{"formula": "Ba2Zn6Ge3", "sg": "P-62m", "xc": "isotropic Eliashberg theory in r2SCAN", "isotropic Eliashberg Tc (r2SCAN, SOC-corrected where applicable) [K]": 2.0}
{"formula": "MgRh3H", "sg": "Pm-3m", "xc": "isotropic Eliashberg theory in r2SCAN", "isotropic Eliashberg Tc (r2SCAN, SOC-corrected where applicable) [K]": 0.0}
{"formula": "Zr2NbC2", "sg": "C2/m", "xc": "isotropic Eliashberg theory in r2SCAN", "isotropic Eliashberg Tc (r2SCAN, SOC-corrected where applicable) [K]": 0.6}
{"formula": "CuNb2CS2", "sg": "P3m1", "xc": "isotropic Eliashberg theory in r2SCAN", "isotropic Eliashberg Tc (r2SCAN, SOC-corrected where applicable) [K]": 3.6}
{"formula": "Sc5S6", "sg": "C2/m", "xc": "isotropic Eliashberg theory in r2SCAN", "isotropic Eliashberg Tc (r2SCAN, SOC-corrected where applicable) [K]": 0.3}
{"formula": "Ca2LaRh", "sg": "Pnma", "case": "spin-orbit: if heavy", "xc": "isotropic Eliashberg theory in r2SCAN", "isotropic Eliashberg Tc (r2SCAN, SOC-corrected where applicable) [K]": 0.0}
{"formula": "Pr4GaSe3", "sg": "Pm-3m", "xc": "isotropic Eliashberg theory in r2SCAN", "isotropic Eliashberg Tc (r2SCAN, SOC-corrected where applicable) [K]": 0.0}
{"formula": "Sc3As2S", "sg": "Immm", "xc": "isotropic Eliashberg theory in r2SCAN", "isotropic Eliashberg Tc (r2SCAN, SOC-corrected where applicable) [K]": 0.0}
{"formula": "Li3La2Ni2", "sg": "Cmmm", "xc": "isotropic Eliashberg theory in r2SCAN", "isotropic Eliashberg Tc (r2SCAN, SOC-corrected where applicable) [K]": 1.8}
{"formula": "Sc3S4", "sg": "I4/mmm", "xc": "isotropic Eliashberg theory in r2SCAN", "isotropic Eliashberg Tc (r2SCAN, SOC-corrected where applicable) [K]": 0.0}
{"formula": "Ti3GaC4", "sg": "Pm-3m", "xc": "isotropic Eliashberg theory in r2SCAN", "isotropic Eliashberg Tc (r2SCAN, SOC-corrected where applicable) [K]": 0.7}
{"formula": "Sc2Cu5Ga3", "sg": "Cmc21", "xc": "isotropic Eliashberg theory in r2SCAN", "isotropic Eliashberg Tc (r2SCAN, SOC-corrected where applicable) [K]": 0.0}
{"formula": "Hf7Rh3", "sg": "P4/mmm", "case": "spin-orbit: if heavy", "xc": "Eliashberg theory (on r2SCAN's linear response, with PBEsol's spin-orbit correction)", "isotropic Eliashberg Tc (r2SCAN, SOC-corrected where applicable) [K]": 3.6, "anisotropic Eliashberg Tc (r2SCAN, with any spin-orbit correction) [K]": 4.1, "r2SCAN electron-phonon coupling constant λ including any spin-orbit correction": 0.70, "Allen-Dynes logarithmic average frequency ωln (r2SCAN, any SOC correction included) [meV]": 12.3, "Sommerfeld constant from r2SCAN with any spin-orbit coupling correction included [mJ/(mol K²)]": 35.38, "London magnetic penetration depth of the defect-free crystal (r2SCAN plus any SOC correction) [nm]": 72}
{"formula": "YIn7", "sg": "Fm-3m", "xc": "isotropic Eliashberg theory in r2SCAN", "isotropic Eliashberg Tc (r2SCAN, SOC-corrected where applicable) [K]": 3.1}
{"formula": "Ni2Zn3Ge", "sg": "Fd-3m", "xc": "isotropic Eliashberg theory in r2SCAN", "isotropic Eliashberg Tc (r2SCAN, SOC-corrected where applicable) [K]": 0.0}
{"formula": "Sc5Sb3Te2", "sg": "Immm", "case": "spin-orbit: if heavy", "xc": "Eliashberg theory (on r2SCAN's linear response, with PBEsol's spin-orbit correction)", "isotropic Eliashberg Tc (r2SCAN, SOC-corrected where applicable) [K]": 0.0, "anisotropic Eliashberg Tc (r2SCAN, with any spin-orbit correction) [K]": 0.0, "r2SCAN electron-phonon coupling constant λ including any spin-orbit correction": 0.26, "Allen-Dynes logarithmic average frequency ωln (r2SCAN, any SOC correction included) [meV]": 16.5, "Sommerfeld constant from r2SCAN with any spin-orbit coupling correction included [mJ/(mol K²)]": 12.58, "product λ⟨ω²⟩ of EPC constant and mean square phonon frequency [meV²]": 94.6}
{"formula": "Zr6CO2", "sg": "P-31m", "xc": "isotropic Eliashberg theory in r2SCAN", "isotropic Eliashberg Tc (r2SCAN, SOC-corrected where applicable) [K]": 12.1}
{"formula": "HoPd5As", "sg": "P4/mmm", "xc": "isotropic Eliashberg theory in r2SCAN", "isotropic Eliashberg Tc (r2SCAN, SOC-corrected where applicable) [K]": 0.0}
{"formula": "La2Rh2Zn", "sg": "C2/c", "xc": "isotropic Eliashberg theory in r2SCAN", "isotropic Eliashberg Tc (r2SCAN, SOC-corrected where applicable) [K]": 1.1}
{"formula": "CaLa2Cu6", "sg": "P6/mmm", "xc": "isotropic Eliashberg theory in r2SCAN", "isotropic Eliashberg Tc (r2SCAN, SOC-corrected where applicable) [K]": 0.5}
{"formula": "V2GaC MAX phase", "xc": "isotropic Eliashberg theory in r2SCAN", "isotropic Eliashberg Tc (r2SCAN, SOC-corrected where applicable) [K]": 0.0}
{"formula": "Sc3NiSi3", "sg": "C2/m", "xc": "isotropic Eliashberg theory in r2SCAN", "isotropic Eliashberg Tc (r2SCAN, SOC-corrected where applicable) [K]": 0.0}
{"formula": "Tm3AsS2", "sg": "Immm", "xc": "isotropic Eliashberg theory in r2SCAN", "isotropic Eliashberg Tc (r2SCAN, SOC-corrected where applicable) [K]": 0.4}
{"formula": "Nb2Si", "sg": "I4/mcm", "xc": "isotropic Eliashberg theory in r2SCAN", "isotropic Eliashberg Tc (r2SCAN, SOC-corrected where applicable) [K]": 0.3}